Computed values

r2SCAN+rVV10 run on β-Si3N4(0001) with 6.0 OH/nm² and 6.0 NH/nm², band of the antisymmetric C-H stretch of CH3 bonded to N (the higher in wavenumber of 2 such; 3 modes per cell) at the reacting site after the step O-H* + Hf(NMe2)4 → O-Hf(NMe2)3* + HNMe2, 1.5 nm² cell (remark: not checked against measurements; the product may have lower forms) finished: per-cell infrared absorption intensity for light polarized normal to the surface = 1.2 km/mol
r2SCAN+rVV10 run on hydroxylated (-111) surface of monoclinic HfO2 with 2.3 terminal OH/nm² and 2.3 bridging OH/nm², band of the bend of OH bonded to two Hf (the higher in wavenumber of 2 such; 3 modes per cell) at the reacting site before the step O-H* + TiCl4 → O-TiCl3* + HCl, 1.3 nm² cell (remark: not checked against measurements) finished: per-cell infrared absorption intensity for light polarized normal to the surface = 3.8 km/mol
r2SCAN+rVV10 run on α-cristobalite SiO2(101) with a single-silanol density of 4.9 nm⁻², band of the bend of CH bonded to two C (mixed with the rock of CH3 bonded to O; the 2nd highest in wavenumber of 8 such; 2 modes per cell) at the reacting site after the step O-H* + SiPh(OMe)3 → O-SiPh(OMe)2* + MeOH, 1.6 nm² cell (remark: not checked against measurements; the product may have lower forms) finished: per-cell infrared absorption intensity for light polarized normal to the surface = 1.4 km/mol
rev-vdW-DF2 run on bare Mo(110), band of the scissor of NH2 bonded to Mo and N (one mode per cell) at the reacting site after the step N2H4 → NHNH2* + H* (N2H4 dissociates at a bond to H), 1.1 nm² cell (remark: not checked against measurements; the product may have lower forms) finished: per-cell infrared absorption intensity for light polarized normal to the surface = 19 km/mol
rev-vdW-DF2 run on pristine Ru(0001) slab, band of the Mo-F stretch of F bonded to Mo and Ru (the higher in wavenumber of 2 such; one mode per cell) at the reacting site after the step MoF6 → MoF5* + F*, 1.0 nm² cell (remark: not checked against measurements; the product may have lower forms) finished: per-cell infrared absorption intensity for light polarized normal to the surface = 7.6 km/mol
DFT (PBEsol) run on H-passivated Si(100)-2×1 surface made up of H–Si–Si–H dimers, band of the Si-H stretch of SiH bonded to three Si (the highest in wavenumber of 3 such; one mode per cell) at the reacting site after the step Si-H* + Ir(acac)3 → Si-Ir(acac)2* + Hacac, 1.2 nm² cell (remark: not checked against measurements; the product may have lower forms) finished: per-cell infrared absorption intensity for light polarized normal to the surface = 4.6 km/mol
r2SCAN+rVV10 run on OH-terminated amorphous InGaZnO4 (6.9 OH nm⁻²), band of the antisymmetric C-H stretch of CH3 bonded to C (6 modes per cell) at the reacting site before the step O-SiH2(NHtBu)* + H2O → O-SiH2(OH)* + tBuNH2 (earlier: SiH2(NHtBu)2 binds at O-H and loses NHtBu as tBuNH2), 1.2 nm² cell (remark: not checked against measurements; one small patch, and a learned potential made the glass) finished: per-cell infrared absorption intensity for light polarized normal to the surface = 40 km/mol
DFT (PBEsol) run on hydroxylated α-Al2O3(0001), with 15.3 bridging OH per nm², band of the O-H stretch of hydrogen-bonded OH bonded to two Al (the higher in wavenumber of 2 such; one mode per cell) at the reacting site before the step O-SiMe3* + ZnEt2 → O-ZnEt* + SiMe3Et (earlier: SiMe3(NMe2) binds at O-H and loses NMe2 as HNMe2), 1.4 nm² cell (remark: not checked against measurements; rough, from few k-points) finished: in-plane IR intensity per cell (x + y) = 100 km/mol